Calculated properties

With r2SCAN meta-GGA, we obtain for Ga31ZrO48 in Cm (remark: with most of the surface rearranged) a surface energy weighted by Wulff facet area fractions of 0.81 J/m^2, a fraction of the Wulff shape covered by the predominant {hkl} family of 55 %, a Wulff shape flatness of 1.63, a Wulff shape elongation of 1 and an E_f of a 5 nm nanoparticle of -2.020 eV/atom.
Calculations on AgBe2AlTe4 in Pmn2_1 with r2SCAN+rVV10 yield an average volume per atom of 26 Å3/atom.